DFT results

At the r²SCAN level, LaYCo2Ge2C [#8] shows a field gradient Vzz (C) of -2.82 ×10²¹ V/m² and a field gradient's asymmetry (C) of 0.29. According to r²SCAN, the Ti-W-Mn compound TiWMn2 [#225] has an electrons per atom (filled shells, Ti 3d) of 2.9, a band centre from the Fermi level (filled shells, Ti 3d) of -2.41 eV, an electrons per atom (filled shells, W 5d) of 5.0, a band centre from the Fermi level (filled shells, W 5d) of -3.18 eV, an electrons per atom (filled shells, Mn 3d) of 6.0 and a band centre from the Fermi level (filled shells, Mn 3d) of -2.05 eV.